{"compound": "H interstitial near the amorphous Al2O3/bixbyite In2O3(001) interface", "system": "0.6 Å into the amorphous Al2O3 from interface 2, bonded to 1 O at charge +1, bonded to 2 Al at charge -1, Fermi level at the VBM of bixbyite In2O3, against H2 molecules", "method": "r2SCAN", "remark": "one site in one model; not checked against measurements", "defect formation energy E_f for q = +1 [eV]": -2.66, "defect formation energy E_f for q = 0 [eV]": 2.25}
{"compound": "amorphous ternary oxide containing gallium and zinc in a mole ratio of 1 to 5", "system": "O atom (bonded to 1 Ga and 2 Zn; 2.64 Å from the defect) at an O vacancy holding one H (charge +1; as H on metal; the missing O was bonded to 2 Ga and 1 Zn; nearest metals Ga at 1.9 Å, Ga at 2.0 Å, Zn at 2.6 Å, Zn at 3.0 Å and Zn at 3.4 Å)", "method": "LAK on r2SCAN geometries", "remark": "such values missed their lab check; a learned potential made the glass", "¹⁷O quadrupole coupling constant (C_Q) [MHz]": 4.92}
{"compound": "Mg diffusion along the Σ13 (320)[001] symmetric tilt grain boundary in fcc Cu", "method": "RPBE", "remark": "the same calculation in r2SCAN missed its lab check", "E_m(Mg_Cu–V_Cu) along [001] [eV]": 1.08, "E_m(Mg_Cu–V_Cu) along [2-30] [eV]": 1.38, "Mg interstitial/interstitialcy migration energy, [001] direction [eV]": 1.18, "Mg interstitial/interstitialcy migration energy, [2-30] direction [eV]": 1.75}
{"compound": "monoclinic (P21/c) ZrO2 with Sc on 6.25% of the cation sites and H on 3.12% of the anion sites", "system": "stress-free, one quasi-random Zr30Sc2O62H2 cell", "method": "r2SCAN+rVV10", "effective CN of Sc": 6.8, "mean bond distance of Sc to its bonded neighbours [Å]": 2.149, "effective CN of Zr": 6.7, "mean bond distance of Zr to its bonded neighbours [Å]": 2.139, "effective CN of O": 3.5, "mean bond distance of O to its bonded neighbours [Å]": 2.140}
{"compound": "SiI2CH3 on the Si/Ti-terminated C54 TiSi2(131) surface (a < b < c setting)", "method": "rev-vdW-DF2", "remark": "this method missed its lab check; some starts fell apart, so it may be short-lived", "energy of formation from CH4(g), SiH4(g), HI(g) and H2(g) [eV]": -3.79}
{"compound": "tetragonal perovskite PbTiO3", "system": "Ce_Ti", "method": "r2SCAN", "Bader charge on Ce for defect charge state q = +2 [e]": 2.38, "Bader charge on Ce for defect charge state q = 0 [e]": 2.34, "Bader charge on Ce for defect charge state q = -1 [e]": 2.15}
{"compound": "amorphous ternary oxide containing indium and zinc in a mole ratio of 5 to 1", "system": "In atom (bonded to 5 O; 3.89 Å from the defect) at an O vacancy with one H 2.1 Å away (charge -1; as H on metal; the missing O was bonded to 3 In; the metals nearest to the vacant site are In at 1.7 Å, In at 1.8 Å, In at 2.2 Å, In at 3.6 Å and In at 3.9 Å)", "method": "LAK on r2SCAN geometries", "remark": "such values missed their lab check, which had only other elements; a learned potential made the glass; the structure isn't a minimum in HSE06; metals trap two of the electrons, and in HSE06 such forms are almost never as stable as charge +1", "¹¹⁵In quadrupole coupling C_Q (eQV_zz/h) [MHz]": -178}
{"compound": "dicobalt hexacarbonyl tert-butylacetylene adsorbed on bare Ti(0001)", "system": "coverage 0.84 per nm², intact", "method": "vdW-DF2", "remark": "the same calculation in r2SCAN+rVV10 missed its lab check; partly dissociated, with a bond stretched by over 18%; at best metastable, as a reacted form is lower in r2SCAN+rVV10", "adsorption energy (negative if bound) [eV]": -10.31}
{"compound": "MoSi2", "space_group": "I4/mmm", "system": "0.2 at.% excess Si", "method": "r2SCAN + transition-state theory with r2SCAN vibrations", "remark": "this method missed its lab check on diffusion in compounds; may not be converged with the cell's size; a lower path may exist", "diffusion activation energy Q of Si in the c direction at 300 °C (net atomic transport, not tracer) [eV]": 4.87, "log10 of the mass-transport (non-tracer) diffusion coefficient of Si along the c axis in cm²/s at 100 °C": -64.7, "log10 of the mass-transport (non-tracer) diffusion coefficient of Si along the c axis in cm²/s at 300 °C": -41.7, "log10 of the mass-transport (non-tracer) diffusion coefficient of Si along the c axis in cm²/s at 400 °C": -35.3, "D_0 of Si for net transport (not tracer), ∥ c [cm²/s]": 10, "activation volume for net-transport (non-tracer) diffusion of Si along the c axis [atomic volumes]": 1.50}
{"compound": "Al", "space_group": "Fm-3m, cubic", "system": "titanium atoms randomly occupying aluminum lattice sites, defect-to-lattice-site ratio 12.0:100", "method": "PBEsol", "g(E_F), electronic density of states per atom at the Fermi level [states/(eV atom)]": 0.51}
{"compound": "isolated Zr adatom on the bare TiC(100) surface", "method": "r2SCAN+rVV10", "remark": "this method missed its lab check on metal adatoms", "adatom adsorption energy, E_ads = E(slab+atom) − E(slab) − E(atom) [eV]": -4.610}
{"compound": "surface reaction SiH3N(CH3)2(a) → N(CH3)2(a) + SiH3(a) on Si-terminated TaSi2(10-12) with Ta preadsorbed at 17.7 atoms nm⁻²", "system": "slab cell with a surface area of 1.53 nm²", "method": "rev-vdW-DF2", "remark": "this method missed its lab check on clean surfaces' barriers; an adsorbed state may be short-lived; it may split as it lands; the layer has a lower arrangement that the search missed; further bonds break past the saddle", "activation barrier relative to the adsorbed reactant [eV]": 0.19}